G0W0+BSE gives Li2TiF6 (space group P-31m) (on the lattice of Li2HfF6) a binding energy of the lowest direct exciton of 3.420 eV, an energy of the lowest bright exciton of 7.010 eV and a refractive index at 589 nm with excitons of 1.540.
r2SCAN+rVV10 predicts that SnC2O4 (space group C2/c) has an energy of formation of -1.3 eV/atom.
DD-RSH-CAM predicts that Ba2LaSbO6 (space group C2/m) (fixed Ba2LaBiO6 cell) has a calculated smallest direct gap of 6.693 eV.
DFT (PBEsol) predicts that Ba4Po3S (space group Pm-3m) has a calculated band gap of 1.4 eV.
DFT (r2SCAN) predicts that ordered Mg0.5Zn0.5O (space group R3m) (pressure: 2 GPa) has a volume of 12 Å³/atom.
hybrid DFT (HSE06) gives MgCdPt2O6 (space group R3) (fixed MgZnPt2O6 cell) a calculated smallest direct gap of 2.636 eV.
DFT (r2SCAN) predicts that ZnHfAs2 (space group R-3m) has a density of states within about 0.2 eV of the Fermi level of 0.216 states/eV per atom and a mean Fermi velocity of 6.082 10⁵ m/s.
TASK predicts that Ag3Al2GaO6 (space group C2/m) has a mean electron mass of 0.51 m_e.